B2GP-PLYP-D3(BJ)//ωB97X-D3(BJ) run on gaseous SOCl2, name: thionyl chloride (remark: not checked against measurements) finished: ionisation energy (vertical) = 11.27 eV, IE_ad = 10.75 eV, vertical electron affinity = 0.48 eV, vertical detachment energy (VDE) of the anion = 4.34 eV